First-principles data

## chromatite (CaCrO4), (110) surface, 5.2 Å film
WC results
remark: doubtful
EA: 4.62 eV

## ordered Ge0.5Si0.5O2 (001) surface (P21/c), 9.4 Å film
r2SCAN meta-GGA results
EA: 4.29 eV

## SnPtSe4 (C2/m), freestanding sheet, 1 layer
optB88-vdW results
EA: 4.90 eV

## Cs2SnI6 (Fm-3m), (111) surface, 20.9 Å film
PBE+D3 results
EA: 5.39 eV

## BAlN2 (11-20) surface (P3m1), 5.7 Å film
PBE+D4 results
EA: 2.74 eV

## InGaPAs (010) surface (Pm), 10.2 Å film
DFT (PBEsol) results
EA: 4.14 eV

## γ-CuCl (110) surface, 17.3 Å film
DFT (PBE) results
remark: doubtful: the cells may differ in a second way, such as a distortion that only some of them made, so their differences needn't come from the stated change
EA: 3.82 eV

## rutile SnO2 (001) surface, 8.0 Å film
HSE06@PBE results
EA: 5.70 eV
experimental value: SnO2 (P42/mnm): electron affinity = 4.8 eV